First-principles data

When LiCu [P4/mmm] is calculated with GGA-PBE (remark: doubtful: the cell and its end members may not have kept one structure), the ΔE_mix vs. Fm-3m Li and Fm-3m Cu is -20.71 meV per atom.
We ran r2SCAN meta-GGA on Li3Cu [Pm-3m] (remark: doubtful: it includes the strain energy of another functional's geometry) and found that its ΔE_mix vs. Fm-3m Li and Fm-3m Cu is 77.64 meV per atom.